DFT results

Task: estimate the PBE result for a 2D form of Re2VS4Se2 (remark: doubtful: it includes the strain energy of another functional's geometry).
Answer: energy of formation -0.54 eV/atom